1. monoclinic Ga1 O3 Rb3(021) surface (space group C2/m): DFT (r2SCAN) surface energy 0.42 J/m²
2. Cu2CdSiTe2Se2 (space group C2), (100) surface: DFT (r2SCAN) (remark: may be polar) surface energy 0.63 J/m²
3. hexagonal Ba1 Sn3(101̄1) surface (space group P6₃/mmc): DFT (r2SCAN) surface energy 0.35 J/m²
4. C (space group Fd-3m), (211) surface: DFT (r2SCAN) surface energy 5.00 J/m²; vs lab value: C (diamond, Fd-3m): surface energy 5 J/m² (freshly cleaved, rounded value)
5. monoclinic Bi2 Pr3 Te1(101̄) surface (space group C2/c): r2SCAN+rVV10 surface energy 0.62 J/m²
6. monoclinic Pb₂O₃ (lead sesquioxide) (space group P2₁/c), (102̄)-oriented surface: DFT (r2SCAN) surface energy 0.48 J/m²
7. W2Mo3Si3 (space group Ibam), (101) surface: DFT (r2SCAN) surface energy 2.42 J/m²
8. tetragonal Bi2 Sn1 Zn1(111) surface (space group I4̄2d): r2SCAN+rVV10 surface energy 0.57 J/m²
9. Pd2Zn (space group Pnma), (210) surface: DFT (r2SCAN) surface energy 1.44 J/m²
10. KCuZnTe2 (space group I-4m2), (101) surface: r2SCAN+rVV10 (remark: may be polar) surface energy 0.41 J/m²
11. HfTaN (space group P4/nmm), (111) surface: DFT-PBEsol surface energy 2.56 J/m²
12. tetragonal Ge1 Pd3(101) surface (space group I4/mcm): r2SCAN+rVV10 surface energy 1.67 J/m²
13. tetragonal N2 O1 Ti6(001) surface (space group P4₂/mnm): DFT (r2SCAN) surface energy 2.55 J/m²
14. orthorhombic Cu₂ZnSiS₄ (copper zinc silicon sulfide) (space group Pmn2₁), (010)-oriented surface: DFT (r2SCAN) surface energy 0.29 J/m²
15. Cu2CdGeTe3Se (space group Cm), (010) surface: DFT (r2SCAN) surface energy 0.50 J/m²
16. monoclinic Fe1 Ga1 O6 Y2(010) surface (space group P2₁/c): r2SCAN+U surface energy 1.39 J/m²